Calculated properties

Crystal & Symmetry & Functional & Magnetization [T] & Spin polarization of the density of states at the Fermi level [%] \\
\hline
Rb3CeTh2Se6 & C2/m & r2SCAN+rVV10 & 0.056 & 37 \\